amorphous SiO2 with 4.1 F per nm², etch step (*O)SiF3 + CF2(g) → SiF3-CF2-*O (CF2 inserting into the Si-O back bond; once the site has reacted with 1 HF), at a site with one Si that starts bonded to F at 1.56, F at 1.57, F at 1.57 and O at 1.61 Å, whose 1.61 Å bond breaks, 1.45 nm² cell by HSE06-D3(BJ)//r²SCAN+rVV10 with a ωB97M-V cluster correction (remark: r2SCAN+rVV10 missed its lab check on barriers; one patch of a glass that a learned potential made; one site of one small amorphous model; the surface is metastable, as it has a lower form) -> activation energy E<sub>a</sub> with respect to the adsorbed reactant state 0.81 eV, ΔE<sub>TS</sub> vs. isolated reactants 0.62 eV, reverse activation barrier 1.36 eV, overall energy barrier (largest rise from any state to a later one) 0.81 eV
otherwise clean Si(001)-2×1, strained by −1.5% in its plane, reaction GeH3* → GeH2* + H* (decomposition of an adsorbed fragment; the group's H moves to a surface Si atom that is three or more bonds from its site, and its Ge atom bonds to a surface Si atom that is bonded to its site) at the two atoms of one dimer (Si-GeH3 and Si-H), 2.29 nm² cell by r²SCAN+rVV10 (remark: this method missed its lab check on barriers; a bare dimer is flat rather than buckled in some state; a lower path may exist; its electronic state is in doubt; other bonds change too; the path was followed in a higher electronic state) -> ΔE‡ 0.80 eV, barrier for the reverse reaction 0.86 eV, overall energy barrier (largest rise from any state to a later one) 0.80 eV
amorphous Si3N4 with 4.3 NH2 and 4.3 NH per nm², reaction N-H* + Mo(NtBu)2(NMe2)2 → N-Mo(NtBu)2(NMe2)* + HNMe2 (Mo(NtBu)2(NMe2)2 = bis(tert-butylimido)bis(dimethylamido)molybdenum) at a full inhibitor layer of butanal (bound by butanal → C4H8O*; 0.9 per nm²), 1.16 nm² cell by optB88-vdW//r²SCAN+rVV10 (remark: not checked against measurements; crowded by its periodic images; its edge-sharing tetrahedra may be unusually reactive; one patch of a glass that a learned potential made; the slab has a lower form) -> reaction barrier from the adsorbed state 0.94 eV
Si(001)-(2×1):H with one Ge atom at the nearest non-bonded equivalent top-layer site to the reaction site, reaction H* + H* → H2(g) (recombinative desorption) at the two atoms of one dimer (Si-H and Si-H), periodic surface cell, 2.36 nm² by HSE06-D3(BJ)//r²SCAN+rVV10 with a ωB97M-V cluster correction (remark: r2SCAN+rVV10 missed its lab check on barriers) -> ΔE‡ 2.86 eV, barrier for the back reaction of the adsorbed products 0.64 eV